{"formula": "bare W(110) versus amorphous Si3N4 with 4.3 NH2 and 4.3 NH per nm²", "case": "initial uptake of tetraisopropoxohafnium after the inhibitor acetic acid (100 Pa; a layer with a one-molecule gap in each cell wherever it stays), precursor at 10 Pa", "xc": "transition-state theory on rev-vdW-DF2//r²SCAN+rVV10 (no better than guessing on published processes)", "remark": "this method missed its lab check on sticking probabilities; first steps on ideal surfaces, not a film's selectivity; one patch of a glass that a learned potential made; the slab has a lower form; this approach missed its lab check on selectivity; uptake on W(110) is rough", "log10 of the uptake rate ratio of W(110) to Si₃N₄ at 150 °C": -21.7, "log10 of the uptake rate ratio of W(110) to Si₃N₄ at 250 °C": -17.6, "log10 of the uptake rate ratio of W(110) to Si₃N₄ at 350 °C": -14.8}